{"compound": "monoclinic Fe₈Al₂Si (001) surface", "space_group": "C2/m, #12", "system": "15.8 Å film", "method": "N12", "magnetic moment [μB per atom]": 1.19}
{"compound": "monoclinic YbFeGe (010) surface", "space_group": "C2/m, #12", "system": "8.2 Å film", "method": "r2SCAN", "magnetic moment [μB per atom]": 0.87}